Computed values

Calculations on cleavage of hydrogen from surface-bound CH₂CH, with CH₂C and H both staying adsorbed, on tetragonal MoSi₂(112) terminated by silicon with r²SCAN+rVV10//rev-vdW-DF2 (remark: the same calculation in rev-vdW-DF2 missed its lab check; the surface itself rearranges) yield an activation barrier from the adsorbed reactant of 1.08 eV.

Calculations on Cu_6 on single-layer WSe₂ (non-reacted adsorption configuration) with DFT-PBEsol (remark: the same calculation in r2SCAN+rVV10 missed its lab check) yield an energy of the heaped or upright form less the flat-lying form of -0.24 eV.